Computed values

DFT (PBE) predicts that In3AlP2As2 [Pmm2] (-3% biaxial strain in the (001) plane) has an energy relative to the unstrained structure of 13.60 meV per atom and a direction-averaged in-plane stress σip (positive for tension) of -2.827 GPa.
SevenNet-l3i5 (machine-learned potential) predicts that AgNaCl2 [P4/mmm] (+0.8% biaxial strain parallel to (110)) has an energy relative to the unstrained structure of 0.401 meV per atom and a direction-averaged in-plane stress σip (positive for tension) of 0.352 GPa.
DFT (r2SCAN) predicts that GeSi7 [Pm] (-1.2% uniaxial strain along [001]) has an energy relative to the unstrained structure of 1.656 meV per atom and a uniaxial stress σ (positive in tension) of -2.158 GPa.
PET-MAD-S 1.6 (machine-learned potential) gives ordered W0.5Mo0.5N [P63/mmc] (+1.6% (0001) biaxial strain, out-of-plane dimension fixed) an energy relative to the unstrained structure of 10.76 meV per atom and a direction-averaged in-plane stress σip (positive for tension) of 10.40 GPa.
PET-MAD-S 1.6 (machine-learned potential) predicts that CoZnPt2O4 [P2/m] (-2% biaxial strain parallel to (100)) has an energy relative to the unstrained structure of 11.80 meV per atom and a direction-averaged in-plane stress σip (positive for tension) of -8.878 GPa.
SevenNet-l3i5 (machine-learned potential) predicts that NbTa3HfC5 [I4mm] (-0.75% biaxial strain parallel to (100)) has an energy relative to the unstrained structure of 2.245 meV per atom and a direction-averaged in-plane stress σip (positive for tension) of -4.184 GPa.
PET-OMat-S (machine-learned potential) predicts that YLaH6O6 [P-6] (+2.4% (0001) biaxial strain, out-of-plane dimension fixed) has an energy relative to the unstrained structure of 4.354 meV per atom and a direction-averaged in-plane stress σip (positive for tension) of 2.792 GPa.
DFT (PBEsol) predicts that ordered In0.5Ga0.5AlO3 [Cm] (uniaxial strain ∥ [100]: -3%, transverse dimensions constant) has an energy relative to the unstrained structure of 7.024 meV per atom and a uniaxial stress σ (positive in tension) of -6.448 GPa.
non-SCC DFTB (tight binding) gives alpha-quartz SiO2 (-0.5% biaxial strain parallel to (0001)) an energy relative to the unstrained structure of 0.147 meV per atom and a direction-averaged in-plane stress σip (positive for tension) of -0.387 GPa.
MACE-MPA-0 (machine-learned potential) predicts that GeY2S4 [I-4m2] (+1.5% uniaxial strain along [001]) has an energy relative to the unstrained structure of 1.960 meV per atom and a uniaxial stress σ (positive in tension) of 1.698 GPa.
DFT (PBE) predicts that SnCuAg2 [Pmm2] (+2% (001) biaxial strain, out-of-plane dimension fixed) has an energy relative to the unstrained structure of 7.401 meV per atom and a direction-averaged in-plane stress σip (positive for tension) of 3.281 GPa.
SevenNet-l3i5 (machine-learned potential) predicts that ordered Al0.25In0.5Ga0.25As [P-42m] (+0.8% [001] uniaxial strain) has an energy relative to the unstrained structure of 0.282 meV per atom and a uniaxial stress σ (positive in tension) of 0.430 GPa.
SevenNet-l3i5 (machine-learned potential) predicts that FeRuBi2O6 [R3] (+1.5% [0001] uniaxial strain) has an energy relative to the unstrained structure of 0.566 meV per atom and a uniaxial stress σ (positive in tension) of 0.951 GPa.
DFT (PBE) gives Mg2PCl [R3m] (-1.2% biaxial strain parallel to (0001)) an energy relative to the unstrained structure of 2.294 meV per atom and a direction-averaged in-plane stress σip (positive for tension) of -1.185 GPa.
GFN1-xTB (tight binding) predicts that ordered Sn0.25Ge0.125Si0.625 [Cm] (+0.8% [001] uniaxial strain) has an energy relative to the unstrained structure of 0.298 meV per atom and a uniaxial stress σ (positive in tension) of 0.499 GPa.
SCAN predicts that PtCs2C2 [P-3m1] (+3% [0001] uniaxial strain) has an energy relative to the unstrained structure of 18.64 meV per atom and a uniaxial stress σ (positive in tension) of 6.846 GPa.
SevenNet-0 (machine-learned potential) predicts that ordered Zr0.5Ti0.5Si2 [Amm2] (+1.2% biaxial strain parallel to (001)) has an energy relative to the unstrained structure of 2.995 meV per atom and a direction-averaged in-plane stress σip (positive for tension) of 2.498 GPa.
PBE+D3 gives MgGeN2 [P3m1] (-0.8% [0001] uniaxial strain) an energy relative to the unstrained structure of 0.683 meV per atom and a uniaxial stress σ (positive in tension) of -2.091 GPa.
Stillinger-Weber (force field) gives ordered Cd0.6Hg0.4S0.6Se0.4 [R3m] (-1.5% (0001) biaxial strain, out-of-plane dimension fixed) an energy relative to the unstrained structure of 5.262 meV per atom and a direction-averaged in-plane stress σip (positive for tension) of -2.216 GPa.
PET-OMat-S (machine-learned potential) predicts that GeHf5N8 [I-4] (-2.25% biaxial strain in the (001) plane) has an energy relative to the unstrained structure of 5.016 meV per atom and a direction-averaged in-plane stress σip (positive for tension) of -1.778 GPa.
revPBE+D3 predicts that ordered Ga0.5In0.5P0.5Sb0.5 [R3m] (+1.6% [0001] uniaxial strain) has an energy relative to the unstrained structure of 2.213 meV per atom and a uniaxial stress σ (positive in tension) of 1.638 GPa.
DFT (PBE) gives wurtzite ZnO [P63mc] (+0.75% biaxial strain in the (0001) plane) an energy relative to the unstrained structure of 0.806 meV per atom and a direction-averaged in-plane stress σip (positive for tension) of 1.525 GPa.
DFT (PBEsol) gives GaSc4YN6 [Cmmm] (-1.6% biaxial strain parallel to (010)) an energy relative to the unstrained structure of 7.983 meV per atom and a direction-averaged in-plane stress σip (positive for tension) of -7.218 GPa.
MACE-MPA-0 (machine-learned potential) predicts that Ga2InP2As [Imm2] (+2.4% [100] uniaxial strain) has an energy relative to the unstrained structure of 3.713 meV per atom and a uniaxial stress σ (positive in tension) of 2.068 GPa.